DFT results

crystal & space group & case & functional & remark & result \\
\hline
monoclinic ZrO₂ & #14 & Co-on-Zr substitution, charge -2, spin 3/2, about C1 symmetry, nucleus: O with 2 Zr at 1.99 to 2.07 Å and 1 Co at 2.10 Å, 2.1 Å from the atom with the most spin & DFT-HSE06 & - & isotropic ¹⁷O HFCC -12.6 MHz; uniaxial hyperfine constant b of the oxygen-17 nucleus (A∥ = a + 2b) -2.24 MHz; ¹⁷O quadrupole coupling constant -1.34 MHz; η_EFG 0.37; ∫(ρ↑ − ρ↓) dV over the atom's Voronoi cell 0.029 electrons; s contribution to the site's PAW-sphere spin magnetisation 0.004 electrons \\
HfZrO₄ & #7 & Ti-on-Hf substitution complexed with an Al-on-Hf substitution, polar orthorhombic phase, Hf and Zr in alternate (001) planes, charge -2, spin 1/2, about C1 symmetry, nucleus: O with 2 Zr at 2.09 to 2.22 Å, 1 Al at 2.10 Å and 1 Ti at 2.12 Å, 2.12 Å from the atom with the most spin & DFT-HSE06 & - & isotropic ¹⁷O HFCC 2.42 MHz; uniaxial hyperfine constant b of the oxygen-17 nucleus (A∥ = a + 2b) -2.10 MHz; ∫(ρ↑ − ρ↓) dV over the atom's Voronoi cell 0.016 electrons; p contribution to the site's PAW-sphere spin magnetisation 0.002 electrons \\
HfO2 & Pca21 & C on O's site next to Y on Hf's site, charge 0, spin 1/2, on the O site with 4 Hf at a mean 2.18 Å, about C1 symmetry, nucleus: O with 1 C at 1.44 Å and 4 Hf at 2.16 to 2.74 Å, 1.44 Å from the atom with the most spin & DFT-HSE06 & the electron may be partly the host's own & isotropic ¹⁷O HFCC -11.4 MHz; uniaxial hyperfine constant b of the oxygen-17 nucleus (A∥ = a + 2b) -18.0 MHz; ¹⁷O quadrupole coupling constant -7.79 MHz; η_EFG 0.11; ∫(ρ↑ − ρ↓) dV over the atom's Voronoi cell 0.101 electrons; s contribution to the site's PAW-sphere spin magnetisation 0.002 electrons \\
tetragonal rutile SnO₂ & - & S-on-O substitution, charge +1, spin 1/2, about C2v symmetry, nucleus: O with 3 Sn at 2.07 to 2.08 Å, 2.9 Å from the atom with the most spin, mean of 4 alike & PBEsol on HSE06 geometries & this charge is never the stable one & isotropic ¹⁷O HFCC -2.16 MHz; uniaxial hyperfine constant b of the oxygen-17 nucleus (A∥ = a + 2b) -6.17 MHz; ¹⁷O quadrupole coupling constant 5.83 MHz; ∫(ρ↑ − ρ↓) dV over the atom's Voronoi cell 0.037 electrons \\